Computed values

Compound, Space group, Method, Minimum optical phonon frequency ω_min at the Γ point (imaginary modes negative) [1/cm]
MoSSe, P-6m2, r2SCAN+rVV10, 28.45